Simulation summary

germanium monosulfide in #38 was studied in r²SCAN+rVV10, where its absorption of a small sphere in water (400 to 700 nm) equals 6.0 μm²/μm³ and its absorption of a small sphere in water (700 to 1350 nm) equals 0.89 μm²/μm³.
Li2Cu2US4 (lithium copper uranium sulfide) in #12 was studied in r2SCAN, where its nearest neighbours (Cu–S) equals 2.29 Å, its nearest neighbours (Li–S) equals 2.57 Å and its nearest neighbours (U–S) equals 2.70 Å.
ZrZnInAl intermetallic in #47 was studied in r2SCAN, where its formation energy equals -0.41 eV/atom.
Within r²SCAN+U+rVV10, Tl2AgMnBr6 (thallium silver manganese bromide) in #12 is found to have a resistivity times mean free path along worst axis of 126 ×10⁻¹⁶ Ω m² and a spin polarisation of current of 100 %.
Within r²SCAN+rVV10, ZnSn2Bi intermetallic in #160 is found to have a resistivity times mean free path along worst axis of 15.5 ×10⁻¹⁶ Ω m².
Within r2SCAN, NiPt2Sn4 intermetallic in #166 is found to have an interband ε2 (0.5 eV) of 25, an interband ε2 (0.75 eV) of 39, an interband ε2 (1 eV) of 34, an interband ε2 (1.25 eV) of 21, an interband ε2 (1.5 eV) of 20 and an interband ε2 (2 eV) of 19.
LiCeIrH6 (lithium cerium iridium hydride) in #216 was studied in r2SCAN, where its net magnetic moment equals 0.00 μB/atom.
C7H3N3O4 in #60 was studied in r²SCAN+rVV10, where its mean Bader charge (C) equals 0.26 e, its mean Bader charge (H) equals 0.16 e, its mean Bader charge (O) equals -0.47 e and its mean Bader charge (N) equals -0.14 e.
Within r2SCAN, Sr2IrAgN (strontium iridium silver nitride) in #123 is found to have a states at Fermi level with spin-orbit coupling of 0.38 per eV per atom.
Within r²SCAN+U, Zn2FeCr3O8 (zinc iron chromium oxide) in #166 is found to have a field gradient Vzz (Cr) of 0.74 ×10²¹ V/m², a field gradient's asymmetry (Cr) of 0.60, a quadrupole coupling size (Cr) of 2.70 MHz and a highest NQR line (Cr) of 1.43 MHz.
Within r2SCAN, RbPbMoO5 (rubidium lead molybdenum oxide) in #15 is found to have a calculated band gap of 0.00 eV.
Within r2SCAN, MgTiAuIn intermetallic in #99 is found to have a volume of 19.1 Å³/atom.